Crystal & Space group & measured & Method & Result \\
\hline
ZnIn2SnO6 & R3 & - & HSE & electronic permittivity 4.09; refractive index 2.02; birefringence 0.051; reflectance below the gap 0.115; electronic polarisability 14.6 Å³ per formula unit \\
Sr3Fe2(SeO3)6 & R-3c & - & r2SCAN+U and HSE06 & electronic permittivity 3.30; ionic permittivity 5.41; refractive index 1.82; birefringence 0.099; reflectance below the gap 0.084; electronic polarisability 45.9 Å³ per formula unit \\
PrEr3S6 & P21/m & - & r²SCAN & electronic permittivity 6.34; ionic permittivity 9.08; refractive index 2.52; birefringence 0.039; reflectance below the gap 0.186; electronic polarisability 35.6 Å³ per formula unit \\
wurtzite aluminum nitride & P6$_3$mc, No. 186 & electronic permittivity 4.6, refractive index 2.2 (wurtzite, 300 K) & r²SCAN & electronic permittivity 4.20; ionic permittivity 3.98; refractive index 2.05; birefringence 0.047; reflectance below the gap 0.118; electronic polarisability 2.56 Å³ per formula unit \\
Ca3CrN3 & Cmcm & - & HSE & electronic permittivity 6.52; refractive index 2.55; birefringence 0.320; reflectance below the gap 0.191; electronic polarisability 16.7 Å³ per formula unit \\
Rb2CdCl4 & I4/mmm & - & r2SCAN and r2SCAN+rVV10 & electronic permittivity 2.67; ionic permittivity 6.37; refractive index 1.63; birefringence 0.022; reflectance below the gap 0.058; electronic polarisability 18.4 Å³ per formula unit \\
hexagonal CaP (calcium monophosphide) & P$\bar{6}$2m, No. 189 & - & HSE & electronic permittivity 6.91; refractive index 2.63; birefringence 0.582; reflectance below the gap 0.202; electronic polarisability 7.63 Å³ per formula unit \\
tetragonal Cu$_2$NiO$_4$ & I4$_1$/a, No. 88 & - & r2SCAN+U and HSE06 & electronic permittivity 8.71; ionic permittivity 3.70; refractive index 2.95; birefringence 0.525; reflectance below the gap 0.244; electronic polarisability 11.6 Å³ per formula unit \\
monoclinic Sr$_2$Sb$_2$O$_2$Se$_3$ & C2/m, No. 12 & - & HSE & electronic permittivity 9.43; refractive index 3.07; birefringence 1.493; reflectance below the gap 0.259; electronic polarisability 38.0 Å³ per formula unit \\
triclinic Ni$_2$FeGeO$_6$ & P1, No. 1 & - & HSE & electronic permittivity 5.88; refractive index 2.42; birefringence 0.314; reflectance below the gap 0.173; electronic polarisability 14.2 Å³ per formula unit \\
rhombohedral LaAl(BO$_3$)$_2$ & R$\bar{3}$, No. 148 & - & r²SCAN & electronic permittivity 3.26; ionic permittivity 11.7; refractive index 1.81; birefringence 0.079; reflectance below the gap 0.083; electronic polarisability 10.8 Å³ per formula unit \\
rhombohedral BaNi$_2$(PO$_4$)$_2$ & R$\bar{3}$, No. 148 & - & PBEsol+U & electronic permittivity 3.41; ionic permittivity 6.57; refractive index 1.85; birefringence 0.041; reflectance below the gap 0.088; electronic polarisability 16.4 Å³ per formula unit \\